First-principles data

At the MACE-MPA-0+D3(BJ) (machine-learned potential) level, ordered Cs0.5Rb0.5O in Pmmn, No. 59 (1 + 1 superlattice) shows a GH of 9.98 GPa, an E_VRH of 26.29 GPa, a Poisson's ratio (Hill) of 0.317, a polycrystalline P-wave velocity of 3.009 km s⁻¹, a transverse acoustic velocity vT in polycrystalline form of 1.557 km s⁻¹ and an elastic-constant Debye temperature TD of 176.9 K.
According to AM05, CuPt-ordered GaAs0.5Sb0.5 in R3m, No. 160 (remark: doubtful: it includes the strain energy of another functional's geometry) has a formation energy from the elements of -0.20 eV/atom.
At the SCAN level, Ta2Nb2AsP3 in Cm (1 + 1 superlattice) (remark: doubtful: it includes the strain energy of another functional's geometry) shows a formation energy from the elements of -0.93 eV/atom.
At the HSE06@PBE level, a freestanding sheet of InSbSeTe2 (remark: doubtful) shows a CBM depth below vacuum of 4.62 eV.
At the PBE level, a freestanding sheet of PtO2 (two layers, parallel, O over O) shows a CBM depth below vacuum of 5.37 eV.
According to r2SCAN, InAgAu2 in Pmm2, No. 25 has a density of electronic states g(E) within roughly 0.4 eV on either side of the Fermi level of 0.247 states/eV per atom.
At the r2SCAN level, Cu3NiIr2Co2 in P2, No. 3 (1 + 1 superlattice) shows a density of electronic states g(E) within roughly 0.4 eV on either side of the Fermi level of 0.784 states/eV per atom, a spin polarization near EF of -49.68 % and a maximum local spin moment of 2.142 μ_B.
According to PBE, SnGeTeSe in Cm, No. 8 (4 + 4 superlattice) has a mean Te–neighbor distance (3 nearest neighbors) of 2.967 Å and a mean Se–neighbor distance (3 nearest neighbors) of 2.794 Å.